compound, system, functional, remark, result
"indium zinc oxide (amorphous, 5 In per 1 Zn)", "In atom (bonded to 6 O at 2.15 to 2.39 Å), quenched, defect-free, sample ID 3", HSE06 on r2SCAN geometries, "such values missed their lab check, which had only other elements; a learned potential made the glass", ¹¹⁵In quadrupole coupling C_Q (eQV_zz/h) 151 MHz
"indium gallium oxide (amorphous, 2 In per 1 Ga)", "In atom (bonded to 5 O; 3.18 Å from the defect) at interstitial H (charge -1; as H on metal; nearest metals Ga at 1.7 Å, In at 1.9 Å, Ga at 3.0 Å, In at 3.2 Å and In at 3.4 Å)", LAK on r2SCAN geometries, "such values missed their lab check, which had only other elements; a learned potential made the glass; the structure isn't a minimum in HSE06; usually not the lowest form at this charge", ¹¹⁵In quadrupole coupling C_Q (eQV_zz/h) -255 MHz
"indium zinc oxide (amorphous, 2 In per 1 Zn)", "In atom (bonded to 6 O; to 5 O without the defect; 3.50 Å from the defect) at an O vacancy holding two H (charge +2; as one H on metal and a hydroxyl; the missing O was bonded to 4 In; nearest metals In at 1.9 Å, In at 2.0 Å, In at 2.4 Å, In at 2.6 Å and In at 3.3 Å)", LAK on r2SCAN geometries, "such values missed their lab check, which had only other elements; a learned potential made the glass; includes a lasting rearrangement of the glass", ¹¹⁵In quadrupole coupling C_Q (eQV_zz/h) -135 MHz
amorphous In-Ga-Zn oxide (In:Ga:Zn = 2:3:1), "In atom (bonded to 5 O; 2.07 Å from the defect) at an O vacancy (charge +2; the missing O was bonded to 2 In, 1 Ga and 1 Zn; nearest metals In at 2.1 Å, Ga at 2.2 Å, In at 2.3 Å, Zn at 2.6 Å and In at 3.2 Å)", HSE06 on r2SCAN geometries, "such values missed their lab check, which had only other elements; a learned potential made the glass", ¹¹⁵In quadrupole coupling C_Q (eQV_zz/h) -219 MHz
"indium gallium oxide (amorphous, 1 In per 2 Ga)", "In atom (bonded to 5 O; 3.68 Å from the defect) at interstitial H (charge -1; as H on metal; nearest metals Ga at 1.7 Å, Ga at 1.9 Å, In at 3.3 Å, Ga at 3.4 Å and Ga at 3.4 Å)", HSE06 on r2SCAN geometries, "such values missed their lab check, which had only other elements; a learned potential made the glass; usually not the lowest form at this charge", ¹¹⁵In quadrupole coupling C_Q (eQV_zz/h) 260 MHz
"indium gallium oxide (amorphous, 3 In per 1 Ga)", "In atom (bonded to 6 O at 2.09 to 2.25 Å) (the higher in coupling of 2 such), quenched, defect-free, sample ID 6", HSE06 on r2SCAN geometries, "such values missed their lab check, which had only other elements; a learned potential made the glass", ¹¹⁵In quadrupole coupling C_Q (eQV_zz/h) 154 MHz
amorphous 3:1:1 indium-gallium-zinc oxide, "In atom (bonded to 5 O and 1 H; to 6 O without the defect; 2.28 Å from the defect) at an O vacancy with one H 3.6 Å away (charge -1; as H on metal; the missing O was bonded to 3 In; the metals nearest to the vacant site are Ga at 1.7 Å, In at 1.7 Å, In at 2.3 Å, In at 3.1 Å and In at 3.1 Å)", r2SCAN, "such values missed their lab check, which had only other elements; a learned potential made the glass; it may ionize in a larger cell; metals trap two of the electrons, and in HSE06 such forms are almost never as stable as charge +1", ¹¹⁵In quadrupole coupling C_Q (eQV_zz/h) -318 MHz; EFG asymmetry parameter η 0.53